Calculations on the formation of [CrO2F3]⁻ and H2O from [CrO2F2(OH)]⁻ and HF in aqueous media with ωB97M-V/SMD//B3LYP-D4 with no outer waters (remark: not checked against measurements, and ωB97M-V/SMD's mean absolute error on binding constants is 8.1 log units) yield a log K at 25 °C of 5.3 and a ΔG°_rxn(25 °C) of -30.3 kJ/mol. Calculations on the reactant complex of the gas-phase ligand exchange Pt(acac)2 + AlH3 → PtH(acac) + AlH2(acac) (singlet; acac: acetylacetonate) with ωB97X-D3(BJ) yield a ΔS with respect to the free reactants at 298 K and 1 bar of -134.9 J/(mol K) and a net Hirshfeld charge on the first reactant moiety of 0.35 e. With RPBE on rescaled r2SCAN geometries, we obtain for a free-standing 0.76 nm diameter [0001] nanowire of MoP (P-6m2) (10 atoms per repeat, as Mo5P5, 300 K, current along the wire) (remark: not checked against measurements; functionals differ widely on its moments) a ballistic conductance of 3.51 G₀, a ballistic conductance per unit area of 0.593 ×10¹⁵ S/m², a per-area ballistic conductance ratio (G/A)/(G/A)_bulk of 0.805, a bulk-normalized conductivity (CRTA, same τ as bulk) of 0.551 and a ratio of majority-spin to total ballistic conductance of 54 %. Calculations on W in place of one Ir atom 0.6 Å below the Si-terminated IrSi(011) surface (axes b < a < c) with rev-vdW-DF2 (remark: this method missed its lab check on pure metals) yield a W_Ir defect formation energy with chemical potentials from solid W and solid Ir of 2.05 eV and a ΔE_seg (this site minus the equivalent site at 3.5 Å depth) of 0.41 eV. Calculations on Si (Fd-3m) with Ga on 0.463% of the Si sites (2.3×10²⁰ cm⁻³) (periodic array of neutral dopants, at the undoped r2SCAN lattice, no spin-orbit coupling) with TASK on r2SCAN geometries (remark: not checked against measurements) yield a VBM position above E_F in the charged, jellium-compensated undoped cell with the same hole count of 0.133 eV. Calculations on fluorine incorporated in place of oxygen in an amorphous oxide of In, Ga and Zn in the atomic ratio 2:1:3 (O site, originally CN = 4 with r(Zn–O) = 1.98, 2.08 Å and r(In–O) = 2.17, 2.22 Å) with DD-PBE0 (remark: a learned potential made the glass; not checked against measurements; one site in one model) yield an incorporation energy of ½F2 into the O vacancy (initial charge 0, final charge +1, Fermi energy at the CBM, negative if exothermic) of -4.70 eV and an incorporation energy of ½F2 into the O vacancy (initial charge +2, final charge +1, Fermi energy at the CBM, negative if exothermic) of -5.06 eV. With transition-state theory on PBE0-D3(BJ), we obtain for the gas-phase reaction In(OEt)3 → In(OH)(OEt)2 + C2H4 (remark: not checked against measurements) a log10 of the high-pressure-limit rate constant in s⁻¹ at 200 °C of -12.9, a log10 of the high-pressure-limit rate constant in s⁻¹ at 300 °C of -8.2 and a log10 of the high-pressure-limit rate constant in s⁻¹ at 400 °C of -4.9. Calculations on Cl atom elimination from Ti(SiH3)Cl3 upon gas-phase electron capture to leave the Ti(SiH3)Cl2⁻ anion with ωB97M-V//ωB97X-D3(BJ) (remark: not checked against measurements; unsure, as CCSD(T) disagrees) yield a 0 K thermochemical limit for the reaction of 1.80 eV. With HISS, we obtain for the Sb(Si) defect in beta-N4Si3 (total magnetic moment 1 μB for q = 0 and 0 μB for q = -1, metastable configuration at q = 0) (remark: it has rearranged away from the named sites; one charge is never the lowest (negative U); such values missed their lab check) a Franck–Condon relaxation energy in charge state 0 after a vertical transition from charge state -1 of 0.99 eV, a Huang–Rhys factor S for relaxation in charge state 0 from the geometry of charge state -1 of 13, an effective mode energy in charge state 0, one-dimensional 0/-1 configuration coordinate of 71 meV, a Franck–Condon relaxation energy in charge state -1 after a vertical transition from charge state 0 of 1.04 eV, a Huang–Rhys factor S for relaxation in charge state -1 from the geometry of charge state 0 of 12 and an effective mode energy in charge state -1, one-dimensional 0/-1 configuration coordinate of 79 meV. Calculations on the reaction Ru(EtCp)2* → Ru(cyclo[C(CHCH3)CHCHCHCH])(EtCp)* + H* on Ru(10-11) with harmonic transition-state theory on RPBE//rev-vdW-DF2 yield a log10 of the reverse reaction rate per site in s⁻¹ at unit coverages and 300 °C of -6.1 and a log10 of the reactive uptake coefficient per gas-surface collision at T = 300 °C of -14.2. With B2GP-PLYP-D3(BJ)//ωB97X-D3(BJ), we obtain for the gas-phase dissociative electron attachment e⁻ + SiMe2(OtBu) → SiMe(OtBu)⁻ + CH3 (remark: not checked against measurements) a 0 K thermochemical limit for the reaction of 2.17 eV. With r2SCAN+rVV10, we obtain for the reaction O-H* + Ru(tmm)(CO)3 → O-Ru(CO)3(tmm·H)* (Ru(tmm)(CO)3 = tricarbonyl(trimethylenemethane)ruthenium) on a-InGaZnO4 with an OH site density of 6.9 sites/nm² (A = 1.16 nm² per cell) (remark: one patch of a glass that a learned potential made; the slab has a lower form) a final-state (FS) bond length of the new H–C bond of 1.09 Å and a final-state (FS) bond length of the new Ru–O bond of 2.10 Å.